Calculated properties

When Mo at a substitutional site in cubic diamond (carbon) (net spin 2 μB at charge 0 and 1 μB at charge -1) is calculated with DD-r2SCAN (remark: such values missed their lab check), the vertical PL energy, conduction band electron captured by the defect at q = 0 is 1.29 eV, the vertical defect-to-conduction-band transition energy, initial charge -1 is 1.35 eV, the vertical emission energy for recombination of a valence band hole with the defect in charge state -1 is 4.24 eV and the vertical excitation energy from the VBM to the defect level, initial charge state 0 is 4.30 eV.